Calculated properties

K2MgMnF6(110) slab (C2/m), 6.2 Å slab
functional: LDA
electron affinity (EA): 2.10 eV

NaAu2 (I4_1/amd), neutral gold vacancy (V(Au)), 24-atom supercell at -0.5% equibiaxial strain parallel to (001), Na-rich growth conditions
functional: MACE-MPA-0 (machine-learned potential)
formation enthalpy: 0.26 eV

Zn2HfSnO6 (R3)
functional: HSE03
calculated energy band gap: 4.23 eV

S-phase MgCuAl2
functional: PBE
density of electronic states g(E) within roughly 0.2 eV on either side of the Fermi level: 0.273 states/eV per atom

NiO (nickel oxide) (I4/mmm), nickel-site iron (Fe(Ni)), biaxial ε_∥ = +2.4% on (001), 25% Fe
functional: PBE
remark: not the ground state; doubtful
density of electronic states g(E) within roughly 0.4 eV on either side of the Fermi level: 0.753 states/eV per atom
net magnetic moment of the simulation cell (spin only): 9.968 Bohr magnetons
largest local spin magnetic moment μ_spin: 3.822 Bohr magnetons

β-LiAl (Fd-3m), Ag substituting for Li, 1 in 16
functional: LDA
remark: doubtful: it includes the strain energy of another functional's geometry
substitutional energy: 0.35 eV

Sn12Si7Ge (Pm)
functional: PBE
remark: doubtful: it includes the strain energy of another functional's geometry
mixing energy relative to Sn3Ge2 and Sn3Si2 in the Cm structure: 3.408 meV atom⁻¹

InGaZnO4 (IGZO) (R3m), gallium-site cadmium (Cd(Ga)), 1 out of 4
functional: PBE
remark: doubtful: the moment doesn't fit the electron count, so bands are partly filled on this k-mesh
net magnetic moment of the simulation cell (spin only): 0.898 Bohr magnetons
largest local spin magnetic moment μ_spin: 0.136 Bohr magnetons